DFT results

| Compound | System | Theory | Mean Born charge of scandium [e] | Mean Born charge of hafnium [e] | Mean Born charge of zirconium [e] | Mean Born charge of oxygen [e] |
|---|---|---|---|---|---|---|
| scandium-doped tetragonal Hf0.75Zr0.25O2 (space group P42/nmc) with Sc on 12.5% of its cation sites and compensating vacancies on 3.12% of its O sites | stress-free, one quasi-random Hf21Zr7Sc4O62 cell | r2SCAN+rVV10 | 3.92 | 5.24 | 5.37 | -2.64 |